First-principles data

AM05 gives LiAg5Sb2O8 (P-4) a cell volume per atom of 15 Å^3/atom.